Relaxed structures from a DFT study of an adlayer of atomic Al on Al/Cu-terminated θ-CuAl2(101)

They can include metastable forms and reference structures, such as a clean host or a free molecule. Learned potentials proposed many of the starting structures, and made any amorphous part.

A slab (Al66Cu24), relaxed in rev-vdW-DF2 with the first 30 atoms held:
90
Lattice="12.0884 0 0 -3.0221 11.6434 0 0 0 22.5" pbc="T T F"
Al 3.979 2.763 6
Al 10.023 2.763 6
Al 0.957 6.644 6
Al 7.001 6.644 6
Al -2.065 10.525 6
Al 3.979 10.525 6
Cu 0 1.254 6.348
Cu 6.044 1.254 6.348
Cu 3.022 5.135 6.348
Cu 9.066 5.135 6.348
Cu 0 9.016 6.348
Cu 6.044 9.016 6.348
Al 0.957 3.626 6.696
Al 7.001 3.626 6.696
Al 3.979 7.507 6.696
Al 10.023 7.507 6.696
Al 0.957 11.388 6.696
Al 7.001 11.388 6.696
Al 2.065 1.235 7.896
Al 8.11 1.235 7.896
Al -0.957 5.116 7.896
Al 5.088 5.116 7.896
Al 2.065 8.997 7.896
Al 8.11 8.997 7.896
Cu 3.022 3.607 8.244
Cu 9.066 3.607 8.244
Cu 0 7.488 8.244
Cu 6.044 7.488 8.244
Cu 3.022 11.369 8.244
Cu 9.066 11.369 8.244
Al 5.057 2.076 8.575
Al 11.149 2.089 8.587
Al 2.044 5.952 8.582
Al 8.121 5.97 8.578
Al -0.958 9.845 8.591
Al 5.082 9.854 8.578
Al 6.997 3.561 9.715
Al 3.973 7.456 9.713
Al 0.957 3.57 9.791
Al 10.034 7.444 9.785
Al 0.952 11.341 9.776
Al 7.01 11.336 9.755
Cu 9.095 2.024 10.109
Cu 6.066 5.886 10.102
Cu 3.003 9.795 10.132
Cu 9.071 9.791 10.137
Cu 2.999 2.033 10.161
Cu -0.007 5.911 10.156
Al 0.967 0.521 10.51
Al 7.016 0.537 10.477
Al 3.992 4.391 10.509
Al 10.041 4.425 10.491
Al 0.959 8.268 10.527
Al 7.018 8.282 10.476
Al 5.079 1.997 11.649
Al 5.068 9.783 11.644
Al 2.063 5.87 11.661
Al 8.045 5.885 11.741
Al -0.978 9.738 11.73
Al 11.092 2.004 11.752
Cu 9.051 0.482 12.116
Cu -0.019 4.34 12.148
Cu 6.042 4.314 12.122
Cu 3.036 8.175 12.081
Cu 9.032 8.2 12.101
Cu 3.005 0.448 12.154
Al 8.092 2.91 12.186
Al 5.005 6.681 12.177
Al 1.956 10.515 12.316
Al 8.077 10.656 12.297
Al 2.021 2.83 12.384
Al -0.948 6.776 12.404
Al 6.888 0.459 13.415
Al 6.811 8.345 13.42
Al 0.857 0.498 13.528
Al 9.905 4.466 13.484
Al 4.029 4.146 13.641
Al 0.998 8.121 13.613
Al 4.326 1.291 14.243
Al 1.357 5.04 14.23
Al -2.357 9.398 14.25
Al 3.872 9.381 14.199
Al 9.299 1.911 14.422
Al -0.117 2.832 14.393
Al 6.495 2.993 14.442
Al 6.312 5.767 14.386
Al 3.425 6.751 14.441
Al 8.935 6.803 14.365
Al 0.069 10.576 14.381
Al 6.186 10.804 14.367

A slab (Al66Cu24), relaxed in rev-vdW-DF2 with the first 30 atoms held:
90
Lattice="12.0884 0 0 -3.0221 11.6434 0 0 0 22.5" pbc="T T F"
Al 3.979 2.763 6
Al 10.023 2.763 6
Al 0.957 6.644 6
Al 7.001 6.644 6
Al -2.065 10.525 6
Al 3.979 10.525 6
Cu 0 1.254 6.348
Cu 6.044 1.254 6.348
Cu 3.022 5.135 6.348
Cu 9.066 5.135 6.348
Cu 0 9.016 6.348
Cu 6.044 9.016 6.348
Al 0.957 3.626 6.696
Al 7.001 3.626 6.696
Al 3.979 7.507 6.696
Al 10.023 7.507 6.696
Al 0.957 11.388 6.696
Al 7.001 11.388 6.696
Al 2.065 1.235 7.896
Al 8.11 1.235 7.896
Al -0.957 5.116 7.896
Al 5.088 5.116 7.896
Al 2.065 8.997 7.896
Al 8.11 8.997 7.896
Cu 3.022 3.607 8.244
Cu 9.066 3.607 8.244
Cu 0 7.488 8.244
Cu 6.044 7.488 8.244
Cu 3.022 11.369 8.244
Cu 9.066 11.369 8.244
Al 5.057 2.076 8.575
Al 11.149 2.089 8.587
Al 2.044 5.952 8.581
Al 8.122 5.97 8.578
Al -0.958 9.845 8.591
Al 5.082 9.854 8.578
Al 6.997 3.562 9.716
Al 3.973 7.456 9.712
Al 0.957 3.57 9.791
Al 10.034 7.444 9.785
Al 0.952 11.341 9.775
Al 7.01 11.336 9.756
Cu 9.095 2.024 10.11
Cu 6.066 5.887 10.102
Cu 3.004 9.795 10.131
Cu 9.071 9.791 10.137
Cu 2.999 2.034 10.161
Cu -0.008 5.912 10.156
Al 0.966 0.521 10.511
Al 7.016 0.537 10.476
Al 3.992 4.392 10.508
Al 10.041 4.425 10.491
Al 0.959 8.268 10.527
Al 7.018 8.282 10.476
Al 5.079 1.999 11.648
Al 5.067 9.782 11.647
Al 2.063 5.87 11.661
Al 8.045 5.885 11.741
Al -0.978 9.738 11.729
Al 11.093 2.003 11.752
Cu 9.051 0.482 12.117
Cu -0.019 4.341 12.148
Cu 6.043 4.315 12.123
Cu 3.036 8.175 12.081
Cu 9.032 8.2 12.1
Cu 3.005 0.447 12.154
Al 8.092 2.91 12.187
Al 5.008 6.684 12.177
Al 1.956 10.515 12.314
Al 8.078 10.656 12.299
Al 2.02 2.83 12.384
Al -0.947 6.776 12.405
Al 6.886 0.464 13.413
Al 6.813 8.346 13.421
Al 0.858 0.498 13.529
Al 9.905 4.466 13.485
Al 4.028 4.148 13.639
Al 0.999 8.121 13.616
Al 4.323 1.295 14.243
Al 1.355 5.044 14.229
Al -2.352 9.396 14.248
Al 3.859 9.387 14.201
Al 9.303 1.908 14.42
Al -0.115 2.834 14.393
Al 6.495 2.995 14.443
Al 6.309 5.769 14.388
Al 3.425 6.753 14.439
Al 8.934 6.803 14.365
Al 0.072 10.578 14.382
Al 6.179 10.801 14.366

A slab (Al66Cu24), relaxed in rev-vdW-DF2 with the first 30 atoms held:
90
Lattice="12.0884 0 0 -3.0221 11.6434 0 0 0 22.5" pbc="T T F"
Al 3.979 2.763 6
Al 10.023 2.763 6
Al 0.957 6.644 6
Al 7.001 6.644 6
Al -2.065 10.525 6
Al 3.979 10.525 6
Cu 0 1.254 6.348
Cu 6.044 1.254 6.348
Cu 3.022 5.135 6.348
Cu 9.066 5.135 6.348
Cu 0 9.016 6.348
Cu 6.044 9.016 6.348
Al 0.957 3.626 6.696
Al 7.001 3.626 6.696
Al 3.979 7.507 6.696
Al 10.023 7.507 6.696
Al 0.957 11.388 6.696
Al 7.001 11.388 6.696
Al 2.065 1.235 7.896
Al 8.11 1.235 7.896
Al -0.957 5.116 7.896
Al 5.088 5.116 7.896
Al 2.065 8.997 7.896
Al 8.11 8.997 7.896
Cu 3.022 3.607 8.244
Cu 9.066 3.607 8.244
Cu 0 7.488 8.244
Cu 6.044 7.488 8.244
Cu 3.022 11.369 8.244
Cu 9.066 11.369 8.244
Al 5.09 2.084 8.59
Al 11.123 2.091 8.576
Al 2.084 5.971 8.586
Al 8.079 5.956 8.576
Al 5.067 9.834 8.583
Al -0.946 9.852 8.578
Al 0.965 3.574 9.748
Al 10.018 7.441 9.715
Al 6.994 11.34 9.715
Al 6.998 3.576 9.782
Al 3.979 7.451 9.791
Al 0.968 11.325 9.785
Cu 3.031 2.027 10.133
Cu 9.045 2.034 10.135
Cu 0.03 5.905 10.108
Cu 9.085 9.767 10.103
Cu 6.023 5.914 10.162
Cu 3.015 9.793 10.154
Al 0.977 0.517 10.472
Al 7.002 0.51 10.528
Al 3.992 4.402 10.508
Al 10.039 4.418 10.481
Al 0.975 8.306 10.49
Al 7.015 8.267 10.511
Al 11.121 2.024 11.626
Al 5.061 1.974 11.74
Al 2.028 5.887 11.75
Al 8.104 5.872 11.653
Al -1.024 9.764 11.74
Al 5.086 9.755 11.659
Cu 2.987 0.439 12.102
Cu 9.081 0.419 12.091
Cu -0.009 4.362 12.116
Cu 3.004 8.223 12.146
Cu 9.065 8.189 12.119
Cu 6.027 4.327 12.153
Al -0.978 6.782 12.184
Al 8.02 10.554 12.179
Al 8.013 2.757 12.336
Al 2.038 2.899 12.278
Al 5.048 6.715 12.384
Al 2.072 10.657 12.401
Al 0.765 0.582 13.408
Al 9.938 4.315 13.444
Al 3.878 4.389 13.525
Al 0.836 8.349 13.478
Al 7.037 0.364 13.605
Al 7.053 8.023 13.645
Al 10.026 1.578 14.193
Al 7.365 5.139 14.241
Al 4.369 8.932 14.228
Al 3.627 1.666 14.264
Al 6.086 2.805 14.377
Al 0.211 3.058 14.379
Al 0.229 5.806 14.426
Al 2.903 6.719 14.392
Al 9.515 6.862 14.44
Al 9.347 9.634 14.377
Al 6.442 10.624 14.445
Al -0.131 10.689 14.361

A slab (Al69Cu24), relaxed in rev-vdW-DF2 with the first 30 atoms held:
93
Lattice="12.0884 0 0 -3.0221 11.6434 0 0 0 22.5" pbc="T T F"
Al 3.979 2.763 6
Al 10.023 2.763 6
Al 0.957 6.644 6
Al 7.001 6.644 6
Al -2.065 10.525 6
Al 3.979 10.525 6
Cu 0 1.254 6.348
Cu 6.044 1.254 6.348
Cu 3.022 5.135 6.348
Cu 9.066 5.135 6.348
Cu 0 9.016 6.348
Cu 6.044 9.016 6.348
Al 0.957 3.626 6.696
Al 7.001 3.626 6.696
Al 3.979 7.507 6.696
Al 10.023 7.507 6.696
Al 0.957 11.388 6.696
Al 7.001 11.388 6.696
Al 2.065 1.235 7.896
Al 8.11 1.235 7.896
Al -0.957 5.116 7.896
Al 5.088 5.116 7.896
Al 2.065 8.997 7.896
Al 8.11 8.997 7.896
Cu 3.022 3.607 8.244
Cu 9.066 3.607 8.244
Cu 0 7.488 8.244
Cu 6.044 7.488 8.244
Cu 3.022 11.369 8.244
Cu 9.066 11.369 8.244
Al 5.052 2.077 8.576
Al 11.139 2.089 8.591
Al 2.033 5.95 8.587
Al 8.123 5.977 8.584
Al -0.97 9.838 8.597
Al 5.083 9.854 8.563
Al 6.99 3.579 9.696
Al 3.983 7.442 9.692
Al 0.961 11.326 9.736
Al 0.965 3.566 9.798
Al 10.02 7.471 9.774
Al 6.996 11.332 9.757
Cu 9.08 2.039 10.106
Cu 6.078 5.9 10.101
Cu 3.036 9.76 10.102
Cu 3.011 2.007 10.174
Cu 0.001 5.898 10.178
Cu 9.078 9.803 10.183
Al 7.026 0.536 10.446
Al 1.017 0.485 10.513
Al 3.987 4.385 10.484
Al 10.035 4.439 10.482
Al 0.988 8.233 10.507
Al 7.021 8.325 10.475
Al 11.107 2.01 11.632
Al 5.059 2.023 11.653
Al 2.046 5.832 11.736
Al 8.062 5.949 11.725
Al -0.932 9.737 11.731
Al 5.027 9.83 11.678
Cu 9.043 0.515 12.125
Cu 6.053 4.345 12.12
Al 4.967 6.626 12.143
Cu 3.065 8.167 12.078
Cu 3.069 0.394 12.194
Al 8.056 2.907 12.158
Cu -0.048 4.344 12.231
Al 1.995 10.496 12.184
Al 1.921 2.717 12.335
Al -1.041 6.807 12.28
Cu 9.006 8.353 12.282
Al 8.157 10.863 12.307
Al 6.799 0.579 13.35
Al 6.639 8.36 13.329
Al 3.942 4.226 13.508
Al 9.779 4.489 13.468
Al 1.096 7.975 13.634
Al 1.134 0.284 13.859
Al -0.345 2.678 14.259
Al 5.905 10.809 14.343
Al 4.326 1.448 14.373
Al 6.512 3.128 14.435
Al 1.371 5.058 14.379
Al 3.512 6.861 14.448
Al 8.682 6.859 14.409
Al -1.429 8.813 14.39
Al 3.389 9.616 14.37
Al 9.098 1.942 14.478
Al 6.125 5.848 14.497
Al 0.579 10.561 14.504
Al 8.347 9.905 14.869
Al -0.853 6.232 15.036
Al 2.156 2.622 15.154

A slab (Al69Cu24), relaxed in rev-vdW-DF2 with the first 30 atoms held:
93
Lattice="12.0884 0 0 -3.0221 11.6434 0 0 0 22.5" pbc="T T F"
Al 3.979 2.763 6
Al 10.023 2.763 6
Al 0.957 6.644 6
Al 7.001 6.644 6
Al -2.065 10.525 6
Al 3.979 10.525 6
Cu 0 1.254 6.348
Cu 6.044 1.254 6.348
Cu 3.022 5.135 6.348
Cu 9.066 5.135 6.348
Cu 0 9.016 6.348
Cu 6.044 9.016 6.348
Al 0.957 3.626 6.696
Al 7.001 3.626 6.696
Al 3.979 7.507 6.696
Al 10.023 7.507 6.696
Al 0.957 11.388 6.696
Al 7.001 11.388 6.696
Al 2.065 1.235 7.896
Al 8.11 1.235 7.896
Al -0.957 5.116 7.896
Al 5.088 5.116 7.896
Al 2.065 8.997 7.896
Al 8.11 8.997 7.896
Cu 3.022 3.607 8.244
Cu 9.066 3.607 8.244
Cu 0 7.488 8.244
Cu 6.044 7.488 8.244
Cu 3.022 11.369 8.244
Cu 9.066 11.369 8.244
Al 5.082 2.091 8.564
Al 11.118 2.076 8.596
Al 2.03 5.958 8.576
Al 8.117 5.97 8.59
Al -0.989 9.832 8.586
Al 5.1 9.858 8.584
Al 0.96 3.564 9.735
Al 3.967 7.46 9.696
Al 0.961 11.323 9.692
Al 6.995 3.569 9.753
Al 10.03 7.448 9.797
Al 6.998 11.351 9.775
Cu 3.034 1.998 10.102
Cu 6.057 5.921 10.107
Cu 3.054 9.78 10.102
Cu 9.078 2.038 10.182
Cu -0.013 5.889 10.173
Cu 9.066 9.778 10.178
Al 4.002 4.417 10.447
Al 0.987 0.47 10.506
Al 7.023 0.558 10.475
Al 10.083 4.365 10.512
Al 0.962 8.267 10.485
Al 7.01 8.321 10.483
Al 8.085 5.889 11.631
Al 11.155 1.973 11.734
Al 5.03 2.066 11.674
Al 2.034 5.904 11.653
Al -0.977 9.713 11.735
Al 5.037 9.828 11.728
Cu 3.065 0.406 12.076
Cu 6.018 4.396 12.123
Cu 3.026 8.224 12.119
Al 1.944 10.509 12.143
Al 1.988 2.732 12.185
Cu 0.043 4.275 12.19
Al 5.03 6.786 12.159
Cu 9.014 8.225 12.234
Cu 9.005 0.587 12.282
Al 8.15 3.093 12.3
Al -1.102 6.601 12.334
Al 8.023 10.684 12.282
Al 6.641 0.598 13.334
Al 3.773 4.457 13.352
Al 0.915 8.108 13.509
Al 6.754 8.366 13.472
Al 1.094 0.21 13.632
Al 10.192 4.17 13.845
Al 5.904 3.048 14.342
Al 8.714 6.553 14.259
Al 10.654 1.046 14.39
Al 3.387 1.846 14.369
Al 1.289 5.322 14.368
Al 3.475 7.002 14.433
Al -1.657 8.941 14.376
Al 0.488 10.738 14.448
Al 5.655 10.735 14.412
Al 0.577 2.789 14.509
Al 6.064 5.823 14.481
Al 3.1 9.723 14.496
Al 8.351 2.161 14.866
Al 8.207 10.111 15.04
Al -0.874 6.506 15.152

A slab (Al69Cu24), relaxed in rev-vdW-DF2 with the first 30 atoms held:
93
Lattice="12.0884 0 0 -3.0221 11.6434 0 0 0 22.5" pbc="T T F"
Al 3.979 2.763 6
Al 10.023 2.763 6
Al 0.957 6.644 6
Al 7.001 6.644 6
Al -2.065 10.525 6
Al 3.979 10.525 6
Cu 0 1.254 6.348
Cu 6.044 1.254 6.348
Cu 3.022 5.135 6.348
Cu 9.066 5.135 6.348
Cu 0 9.016 6.348
Cu 6.044 9.016 6.348
Al 0.957 3.626 6.696
Al 7.001 3.626 6.696
Al 3.979 7.507 6.696
Al 10.023 7.507 6.696
Al 0.957 11.388 6.696
Al 7.001 11.388 6.696
Al 2.065 1.235 7.896
Al 8.11 1.235 7.896
Al -0.957 5.116 7.896
Al 5.088 5.116 7.896
Al 2.065 8.997 7.896
Al 8.11 8.997 7.896
Cu 3.022 3.607 8.244
Cu 9.066 3.607 8.244
Cu 0 7.488 8.244
Cu 6.044 7.488 8.244
Cu 3.022 11.369 8.244
Cu 9.066 11.369 8.244
Al 5.052 2.077 8.576
Al 11.139 2.089 8.59
Al 2.033 5.95 8.586
Al 8.123 5.977 8.584
Al -0.97 9.839 8.597
Al 5.082 9.853 8.563
Al 6.989 3.58 9.695
Al 3.982 7.442 9.692
Al 0.961 11.326 9.735
Al 0.965 3.566 9.796
Al 10.02 7.471 9.774
Al 6.995 11.332 9.755
Cu 9.08 2.039 10.106
Cu 6.077 5.9 10.102
Cu 3.035 9.761 10.103
Cu 3.01 2.007 10.173
Cu 0.001 5.897 10.177
Cu 9.078 9.802 10.182
Al 7.026 0.536 10.446
Al 1.017 0.485 10.513
Al 3.986 4.386 10.484
Al 10.035 4.438 10.482
Al 0.988 8.233 10.507
Al 7.022 8.324 10.474
Al 11.107 2.009 11.63
Al 5.058 2.024 11.652
Al 2.045 5.832 11.736
Al 8.062 5.949 11.725
Al -0.933 9.737 11.732
Al 5.027 9.83 11.679
Cu 9.043 0.516 12.124
Cu 6.051 4.346 12.118
Al 4.968 6.631 12.144
Cu 3.063 8.168 12.078
Cu 3.066 0.395 12.195
Al 8.055 2.907 12.158
Cu -0.05 4.344 12.232
Al 1.992 10.499 12.185
Al 1.92 2.718 12.334
Al -1.043 6.804 12.28
Cu 9.006 8.351 12.281
Al 8.154 10.858 12.303
Al 6.799 0.581 13.349
Al 6.643 8.362 13.333
Al 3.941 4.228 13.507
Al 9.779 4.487 13.47
Al 1.09 7.977 13.63
Al 1.127 0.286 13.857
Al -0.346 2.677 14.259
Al 5.902 10.81 14.344
Al 4.326 1.446 14.371
Al 6.509 3.13 14.434
Al 1.369 5.056 14.379
Al 3.506 6.861 14.445
Al 8.679 6.853 14.409
Al -1.437 8.811 14.389
Al 3.385 9.618 14.372
Al 9.095 1.943 14.479
Al 6.12 5.849 14.499
Al 0.569 10.56 14.501
Al 8.347 9.92 14.868
Al -0.853 6.234 15.036
Al 2.156 2.62 15.151

A slab (Al69Cu24), relaxed in rev-vdW-DF2 with the first 30 atoms held:
93
Lattice="12.0884 0 0 -3.0221 11.6434 0 0 0 22.5" pbc="T T F"
Al 3.979 2.763 6
Al 10.023 2.763 6
Al 0.957 6.644 6
Al 7.001 6.644 6
Al -2.065 10.525 6
Al 3.979 10.525 6
Cu 0 1.254 6.348
Cu 6.044 1.254 6.348
Cu 3.022 5.135 6.348
Cu 9.066 5.135 6.348
Cu 0 9.016 6.348
Cu 6.044 9.016 6.348
Al 0.957 3.626 6.696
Al 7.001 3.626 6.696
Al 3.979 7.507 6.696
Al 10.023 7.507 6.696
Al 0.957 11.388 6.696
Al 7.001 11.388 6.696
Al 2.065 1.235 7.896
Al 8.11 1.235 7.896
Al -0.957 5.116 7.896
Al 5.088 5.116 7.896
Al 2.065 8.997 7.896
Al 8.11 8.997 7.896
Cu 3.022 3.607 8.244
Cu 9.066 3.607 8.244
Cu 0 7.488 8.244
Cu 6.044 7.488 8.244
Cu 3.022 11.369 8.244
Cu 9.066 11.369 8.244
Al 5.08 2.084 8.585
Al 11.139 2.104 8.572
Al 2.066 5.968 8.595
Al 8.075 5.962 8.582
Al 5.057 9.837 8.577
Al -0.951 9.85 8.581
Al 7.008 3.577 9.728
Al 10.017 7.449 9.705
Al 6.992 11.327 9.696
Al 0.971 3.572 9.793
Al 3.982 7.455 9.79
Al 0.948 11.348 9.759
Cu 9.097 2.011 10.114
Cu 9.08 9.78 10.095
Cu 3.042 2.044 10.153
Cu 0.04 5.898 10.168
Cu 6.023 5.909 10.162
Cu 3.029 9.789 10.161
Al 7.042 0.502 10.489
Al 0.974 0.563 10.468
Al 3.996 4.406 10.521
Al 10.072 4.402 10.476
Al 1.011 8.266 10.466
Al 7.018 8.279 10.464
Al 8.086 5.919 11.647
Al -1.002 9.82 11.643
Al 5.114 2.015 11.659
Al 11.098 2.048 11.702
Al 5.096 9.759 11.683
Al 2.063 5.868 11.789
Cu 9.099 0.451 12.116
Cu 6.107 4.294 12.123
Cu 9.055 8.266 12.124
Cu 2.977 0.524 12.192
Al 8.056 2.792 12.204
Al -1.078 6.751 12.176
Cu 2.999 8.283 12.229
Al 8.076 10.641 12.152
Al 2.009 10.705 12.237
Al 2.139 2.921 12.322
Cu 0.022 4.376 12.267
Al 4.903 6.599 12.324
Al 0.69 8.412 13.336
Al 0.745 0.625 13.388
Al 9.856 4.45 13.449
Al 6.917 8.179 13.406
Al 7.094 0.224 13.636
Al 4.254 4.24 13.801
Al 4.441 1.063 14.229
Al 7.292 5.237 14.316
Al -0.293 2.787 14.446
Al 2.679 6.93 14.412
Al 9.332 7.043 14.42
Al 4.517 9.078 14.38
Al -0.357 10.644 14.361
Al 6.597 10.873 14.433
Al 9.191 1.933 14.525
Al 6.477 2.737 14.52
Al 1.728 4.41 14.522
Al 9.132 9.782 14.525
Al -0.189 6.215 14.681
Al 2.187 10.046 14.963
Al 5.251 6.615 15.119

A slab (Al72Cu24), relaxed in rev-vdW-DF2 with the first 30 atoms held:
96
Lattice="12.0884 0 0 -3.0221 11.6434 0 0 0 22.5" pbc="T T F"
Al 3.979 2.763 6
Al 10.023 2.763 6
Al 0.957 6.644 6
Al 7.001 6.644 6
Al -2.065 10.525 6
Al 3.979 10.525 6
Cu 0 1.254 6.348
Cu 6.044 1.254 6.348
Cu 3.022 5.135 6.348
Cu 9.066 5.135 6.348
Cu 0 9.016 6.348
Cu 6.044 9.016 6.348
Al 0.957 3.626 6.696
Al 7.001 3.626 6.696
Al 3.979 7.507 6.696
Al 10.023 7.507 6.696
Al 0.957 11.388 6.696
Al 7.001 11.388 6.696
Al 2.065 1.235 7.896
Al 8.11 1.235 7.896
Al -0.957 5.116 7.896
Al 5.088 5.116 7.896
Al 2.065 8.997 7.896
Al 8.11 8.997 7.896
Cu 3.022 3.607 8.244
Cu 9.066 3.607 8.244
Cu 0 7.488 8.244
Cu 6.044 7.488 8.244
Cu 3.022 11.369 8.244
Cu 9.066 11.369 8.244
Al 5.09 2.087 8.588
Al 11.134 2.087 8.588
Al 2.068 5.968 8.588
Al 8.113 5.968 8.589
Al -0.954 9.849 8.589
Al 5.09 9.849 8.588
Al 0.976 3.567 9.771
Al 7.02 3.567 9.772
Al 3.998 7.448 9.771
Al 10.042 7.449 9.772
Al 0.976 11.33 9.771
Al 7.021 11.329 9.771
Cu 3.048 2.061 10.148
Cu 9.092 2.061 10.147
Cu 0.025 5.942 10.147
Cu 6.07 5.942 10.149
Cu 3.047 9.823 10.147
Cu 9.092 9.823 10.148
Al 1.014 0.527 10.471
Al 7.059 0.527 10.47
Al 4.037 4.408 10.47
Al 10.08 4.408 10.47
Al 1.014 8.289 10.47
Al 7.059 8.29 10.471
Al 5.147 2.015 11.725
Al 11.191 2.016 11.726
Al 2.125 5.896 11.725
Al 8.169 5.896 11.726
Al -0.897 9.777 11.726
Al 5.147 9.778 11.725
Cu 3.127 0.492 12.057
Cu 9.172 0.493 12.056
Cu 0.105 4.374 12.055
Cu 6.15 4.373 12.058
Cu 3.127 8.255 12.056
Cu 9.172 8.255 12.058
Al 2.038 2.844 12.381
Al 8.085 2.846 12.378
Al -0.984 6.725 12.379
Al 5.062 6.728 12.381
Al 2.04 10.607 12.378
Al 8.083 10.608 12.382
Al 1.119 0.332 13.419
Al 7.161 0.333 13.416
Al 4.139 4.215 13.416
Al 10.186 4.212 13.42
Al 1.117 8.094 13.416
Al 7.163 8.096 13.419
Al 3.534 1.494 14.449
Al 9.575 1.495 14.449
Al 0.512 5.373 14.447
Al 3.529 9.257 14.448
Al 9.58 9.255 14.45
Al 0.054 2.577 14.491
Al 6.099 2.582 14.486
Al 6.553 5.376 14.451
Al 3.076 6.461 14.488
Al 9.12 6.46 14.488
Al 0.057 10.342 14.488
Al 6.095 10.342 14.488
Al 2.431 3.697 15.393
Al 8.473 3.7 15.393
Al -0.591 7.577 15.391
Al 5.45 7.581 15.392
Al 2.433 11.463 15.394
Al 8.472 11.458 15.39

A slab (Al72Cu24), relaxed in rev-vdW-DF2 with the first 30 atoms held:
96
Lattice="12.0884 0 0 -3.0221 11.6434 0 0 0 22.5" pbc="T T F"
Al 3.979 2.763 6
Al 10.023 2.763 6
Al 0.957 6.644 6
Al 7.001 6.644 6
Al -2.065 10.525 6
Al 3.979 10.525 6
Cu 0 1.254 6.348
Cu 6.044 1.254 6.348
Cu 3.022 5.135 6.348
Cu 9.066 5.135 6.348
Cu 0 9.016 6.348
Cu 6.044 9.016 6.348
Al 0.957 3.626 6.696
Al 7.001 3.626 6.696
Al 3.979 7.507 6.696
Al 10.023 7.507 6.696
Al 0.957 11.388 6.696
Al 7.001 11.388 6.696
Al 2.065 1.235 7.896
Al 8.11 1.235 7.896
Al -0.957 5.116 7.896
Al 5.088 5.116 7.896
Al 2.065 8.997 7.896
Al 8.11 8.997 7.896
Cu 3.022 3.607 8.244
Cu 9.066 3.607 8.244
Cu 0 7.488 8.244
Cu 6.044 7.488 8.244
Cu 3.022 11.369 8.244
Cu 9.066 11.369 8.244
Al 5.07 2.093 8.605
Al 11.146 2.121 8.571
Al 2.048 5.962 8.608
Al 8.104 5.965 8.586
Al 5.059 9.822 8.579
Al -0.937 9.86 8.566
Al 6.995 11.352 9.649
Al 0.968 3.581 9.825
Al 7.013 3.573 9.768
Al 3.989 7.436 9.795
Al 10.036 7.44 9.783
Al 0.96 11.36 9.803
Cu 9.091 2.092 10.128
Cu 2.998 9.813 10.139
Cu 9.125 9.786 10.087
Cu 3.054 2.057 10.195
Cu 0.013 5.927 10.191
Cu 6.044 5.934 10.177
Al 6.975 0.605 10.447
Al 7.063 8.307 10.41
Al 1.029 0.566 10.469
Al 4.003 4.4 10.531
Al 10.036 4.456 10.502
Al 1.019 8.275 10.489
Al 5.047 9.853 11.548
Al -0.916 9.816 11.627
Al 11.162 2.083 11.653
Al 8.107 5.976 11.682
Al 2.062 5.911 11.841
Cu 9.18 0.464 11.906
Al 5.086 1.971 11.929
Cu 6.144 4.33 12.061
Cu 3.101 8.231 12.083
Al 8.281 10.843 12.095
Cu 3.007 0.471 12.188
Cu -0.015 4.408 12.221
Cu 9.095 8.345 12.17
Al -0.8 7.013 12.328
Al 8.108 2.802 12.354
Al 2.146 2.999 12.369
Al 5.013 6.605 12.414
Al 2.016 10.589 12.38
Al 6.793 8.618 13.175
Al 7.245 0.293 13.331
Al 9.866 4.672 13.475
Al 0.946 0.674 13.704
Al 4.396 4.107 13.772
Al 1.376 8.268 13.868
Al 10.157 0.356 14.229
Al 4.165 9.15 14.307
Al -0.428 2.882 14.413
Al 7.131 4.695 14.415
Al 8.655 6.974 14.354
Al -0.2 10.417 14.386
Al 3.615 1.397 14.54
Al 0.494 5.625 14.517
Al 9.129 9.803 14.529
Al 3.192 6.405 14.579
Al 6.179 2.186 14.891
Al -1.006 7.781 15.032
Al 8.95 2.658 15.082
Al 2.145 3.531 15.132
Al 5.891 7.029 15.168
Al 2.443 11.065 15.244
Al 6.656 9.632 15.758
Al 8.019 0.104 16.002
